formula & space group & case & theory & remark & result \\
\hline
Mg$_{3}$Y$_{3}$Rh$_{2}$Zn & P31m & - & HSE06 & - & density of electronic states g(E) within roughly 0.4 eV on either side of the Fermi level 0.555 states/eV per atom \\
SrPtCuGa$_{2}$ & P4/nmm & Zn replacing Ga (5-fold site), with 25% zinc & rSCAN & - & density of electronic states g(E) within roughly 0.4 eV on either side of the Fermi level 0.426 states/eV per atom \\
Pd2CuIn & P4/mmm & Co substituting for Cu, 1 in 8 & PBEsol & doubtful & density of electronic states g(E) within roughly 0.4 eV on either side of the Fermi level 0.368 states/eV per atom; degree of spin polarisation around E$_{F}$ -32.02 % \\
C49 ZrSi$_{2}$ & - & Sc replacing Zr, with 25% scandium & r2SCAN+SOC & doubtful: the average over energy may be far from the value at the Fermi level itself, and can even change the other way & density of electronic states g(E) within roughly 0.4 eV on either side of the Fermi level 0.184 states/eV per atom \\